DFT results

* gas-phase reaction Ga(SiH3)Cl2 → Ga(SiH3)Cl + Cl: PBE0-D3(BJ) initial-state Ga-Cl bond length for the ligand that is lost 2.136 Å, overall Wiberg-Mayer bond order between the leaving ligand and the rest of the complex 0.98, relaxed force constant of the bond that breaks 232 N/m, QTAIM charge of the leaving ligand in the reactant -0.59 e, electronic bond dissociation energy without fragment relaxation 424 kJ/mol